At the r2SCAN meta-GGA level, BaGeO9Si3 (P-6c2, hexagonal) (at T = 600 K) shows a phonon frequency below which 50% of the heat is carried for a grain size of 100 nm of 111 cm-1 and a phonon frequency below which 90% of the heat is carried for a grain size of 100 nm of 365 cm-1. According to r2SCAN meta-GGA, Ba4O12Ru3Yb (Cm, monoclinic) (at T = 300 K) has a frequency below which phonons contribute 50% of κ_L of 52 cm-1 and a frequency below which phonons contribute 90% of κ_L of 175 cm-1. At the HSE06 + SOC level, hole transport in CsCl-type OsTi shows a thermopower at 300 K for a doping level of 1e+18 cm⁻³ of -1 uV/K, a thermopower at 300 K for a doping level of 1e+19 cm⁻³ of -1 uV/K, a thermopower at 300 K for a doping level of 1e+20 cm⁻³ of -1 uV/K and a thermopower at 300 K for a doping level of 1e+21 cm⁻³ of 2 uV/K. At the r2SCAN meta-GGA level, TaAs2 (C2/m) shows a percent a-axis strain at 1% volumetric strain of 0.28, a relative change in lattice constant b (%) for a volume expansion of 1% of 0.42 and a linear strain along c (%) per 1% increase in volume of 0.32.